Calculated properties

Crystal	Space group	Case	Theory	Result
CsNO	Amm2	-	PBEsol+D3(BJ)	computed band gap 0.00 eV
Ru2TaPt	Fm-3m	lattice fixed to that of TiTaRu2	GGA-PBE	density of states within about 0.2 eV of the Fermi level 1.349 states/eV per atom; mean Fermi velocity 2.912 10⁵ m/s; elastic constant C11 177.1 GPa; elastic constant C12 313.8 GPa; elastic constant C44 155.1 GPa; Drude plasma energy (mean over directions) 5.046 eV